DFT results

rev-vdW-DF2 gives an ordered monolayer of the sulfonic acid C4H10O3S (R-SO3H → RSO3* + H*, R = butyl, H* on a surface anion) on clean (001) surface of monoclinic ZrO2 (molecules packed at 2.48 per nm², 2 to a cell) (remark: not checked against measurements; the surface may rebuild to a lower form; includes a rearrangement of the surface) a reaction energy per molecule (from the uncoated surface and the gas, negative if favourable) of -3.00 eV and a reaction energy per area (from the uncoated surface and the gas, negative if favourable) of -7.5 eV/nm².
RPBE ΔSCF on r2SCAN+rVV10 geometries predicts that a Cl atom (bonded to W; Cl-W 2.31 Å) of intact adsorbed WCl6 on clean Ir(111) surface (adsorbed at a surface density of 0.98 × 10¹⁴ per cm²) (remark: its lab check passed, but had no case like this; at best metastable, as a reacted form is lower) has a core-level Cl 2p3/2 binding energy (from the Fermi level, calibrated to one measured line) of 197.94 eV.
hybrid DFT (HSE06) predicts that In on Ga's site next to interstitial F in wurtzite GaN (space group P63mc) (charge 0, spin 1/2, about C1 symmetry, nucleus: Ga with 4 N at 1.93 to 1.95 Å, 4.54 Å from the atom with the most spin) (remark: this charge is never the stable one) has a quadrupole coupling eQVzz/h of ⁶⁹Ga of 3.99 MHz, a field-gradient asymmetry η of 0.30, a net spin on the atom (in its Voronoi cell) of 0.005 electrons, a net s spin on the atom (in its PAW sphere) of 0.001 electrons, a net p spin on the atom (in its PAW sphere) of 0.004 electrons and a net d spin on the atom (in its PAW sphere) of 0.001 electrons.
DFT (r2SCAN) gives a Ga atom (with a share of the trapped electrons; neighbours O at 1.87, 1.93 and 2.02 Å; nearest metal Zn at 2.50 Å; 1.72 Å from the defect) at an O vacancy holding one H (charge -1; as H on metal; the missing O was bonded to 2 Ga and 1 Zn; nearest metals Zn at 1.7 Å, Ga at 1.7 Å, Ga at 2.1 Å, Zn at 3.4 Å and Ga at 3.5 Å) in amorphous gallium-zinc oxide (1:1 Ga:Zn) (remark: a learned potential made the glass; metals trap two of the electrons) a gain of s electrons in the atom's sphere (relative to the same atom without the defect) of 0.17.